Simulation summary

Crystal, Symmetry, System, Theory, Work function [eV]
UNbC2, R-3m, (10-14) surface, DFT (PBEsol), 3.0